Computed values

wurtzite AlN with 2.08% Be on the cation sublattice and 2.08% O on the anion sublattice, fully relaxed, single Al47BeN47O SQS, single domain by DFT (PBEsol) (remark: not checked against measurements) => piezoelectric constant e33 1.60 C/m², piezoelectric constant e31 -0.60 C/m², piezoelectric constant e15 -0.32 C/m², piezoelectric constant e31,f of a clamped film -1.08 C/m²
a-InGaO (In:Ga = 1:5), O atom (bonded to 3 Ga; 3.12 Å from the defect) at an O vacancy (charge 0; the missing O was bonded to 3 Ga; nearest metals Ga at 1.5 Å, Ga at 1.6 Å, Ga at 2.2 Å, Ga at 3.5 Å and Ga at 3.9 Å) by HSE06 on r²SCAN geometries (remark: such values missed their lab check; a learned potential made the glass) => quadrupole coupling C_Q of ¹⁷O 4.67 MHz
a-InGaZnO4 at a low density of 4.75 g/cm³, In atom (bonded to 6 O; 3.87 Å from the defect) at interstitial H (charge -1; as H on metal; nearest metals Ga at 1.7 Å, Zn at 1.7 Å, Zn at 3.4 Å, In at 3.6 Å and Zn at 3.6 Å) by HSE06 on r²SCAN geometries (remark: such values missed their lab check, which had only other elements; a learned potential made the glass; usually not the lowest form at this charge) => quadrupole coupling C_Q of ¹¹⁵In -206 MHz
orthorhombic antipolar Hf0.5Zr0.5O2 (space group No. 61, Pbca) containing gadolinium on 18.8% of its cation sites and charge-balancing oxygen vacancies on 4.69% of its O sites, stress-free, Hf13Zr13Gd6O61 SQS supercell, one configuration by HSE06 on r²SCAN+rVV10 geometries (remark: not checked against measurements; the polar phase is strongly distorted; a more distorted form of the stress-free polar phase is lower; the antipolar phase is strongly distorted; a more distorted form of the stress-free antipolar phase is lower; 4f levels left out) => highest filled level relative to the polar Pca21 phase's (aligned at the anions) 0.10 eV, lowest empty level relative to the polar Pca21 phase's (aligned at the anions) 0.15 eV
wurtzite Al0.67Sc0.33N with 4.17% Hf on the cation sublattice and 4.17% C on the anion sublattice, stress-free, Al30Sc16Hf2C2N46 SQS supercell, one configuration by r²SCAN+rVV10 => mean Born effective charge of Al (perpendicular to c) 2.65 e, mean Born effective charge of Al (along c) 2.73 e, mean Born effective charge of Sc (perpendicular to c) 3.03 e, mean Born effective charge of Sc (along c) 3.36 e, mean Born effective charge of Hf (perpendicular to c) 3.39 e, mean Born effective charge of Hf (along c) 4.44 e
gas-phase dissociative ionization e⁻ + CH2=CHCN → CHCHCN⁺ (rearranged) + H + 2 e⁻, parent molecule: acrylonitrile by r²SCAN-D4//ωB97X-D3(BJ) => thermochemical threshold energy at 0 K 13.51 eV
cubic boron monoarsenide, O_i migration, path: the lowest for long-range travel, charge 0 by r2SCAN meta-GGA (remark: a rival form or path lies close; not checked against measurements) => migration barrier at a hydrostatic volume change of -1.5% 2.407 eV, migration barrier at a hydrostatic volume change of +1.5% 2.457 eV, migration barrier at -2% biaxial strain in the (001) plane in the most favourable orientation 1.924 eV, migration barrier at +2% biaxial strain in the (001) plane in the most favourable orientation 2.294 eV, migration barrier at -1% strain under uniaxial stress along [110] in the most favourable orientation 2.306 eV, migration barrier at +1% strain under uniaxial stress along [110] in the most favourable orientation 2.485 eV
bare Mo(110) surface, reaction Mo(CO)6 → Mo(CO)5* + CO* at a full inhibitor layer of bis(dimethylamino)dimethylsilane (bound by SiMe2(NMe2)2 → SiC6H17N2* + ½ H2; 2.0 per nm²), in-plane cell area 1.54 nm², pressure of the gas 10 Pa by transition-state theory on optB88-vdW//r²SCAN+rVV10 (remark: not checked against measurements; from a constrained structure, not a true saddle; the inhibitors move aside, over an unknown barrier; the top may be a constrained point on the way into the layer; with estimated vibrations) => Arrhenius activation energy of the reaction from the adsorbed state (250 °C) 0.78 eV, log10 of the rate constant of the reaction from the adsorbed state in s⁻¹ (250 °C) 3.2, log10 of the reverse rate constant in s⁻¹ (250 °C) -14.2, log10 of the reaction probability per collision (250 °C) -7.9
H3O⁺-assisted hydrolysis of Si(OH)2F–OSiH3 (a cluster mimicking SiO2) at the Si–O bond in water, microsolvated by 6 extra waters, 1 mol/L etchant, associative route by r²SCAN-D4/SMD//B3LYP-D4 (remark: this method missed its lab check; the change with temperature is unreliable; probably too high, as the hydronium must stay beside the bond) => log10 of the Eyring rate per bond in s⁻¹ (80 °C, 1 mol/L of etchant) 2.3, log10 of the Eyring rate per bond in s⁻¹ (160 °C, 1 mol/L of etchant) 2.2
surface reaction MoOI_ads → MoO_ads + I_ads on tetragonal MoSi2(110) terminated by both Mo and Si atoms by optB88-vdW//rev-vdW-DF2 (remark: this method puts whole depositions too far uphill) => reaction energy (each species adsorbed separately) 1.14 eV
Cl-passivated Si(001)-2×1, band of the antisymmetric Ge-H stretch of GeH3 bonded to Ge (2 modes per cell) at the reacting site after the step GeH4(g) + Cl* → GeH3* + HCl(g) (at a surface Ge atom next to Si), 2.4 nm² per periodic cell by r²SCAN+rVV10 (remark: the product may have lower forms) => harmonic wavenumber of the band's lowest mode 2182 cm-1, harmonic wavenumber of the band's highest mode 2193 cm-1
fivefold site of ScF3(100), reaction Sc(NH3)* + 3 F* → Sc vacancy + ScF3(NH3)(g) at a top Sc atom (originally bonded to 5 F), 1.62 nm² slab cell by HSE06-D3(BJ)//r²SCAN+rVV10 (remark: not checked against measurements; the vacancy's form may be peculiar to r2SCAN+rVV10) => desorption energy of the etch product 6.13 eV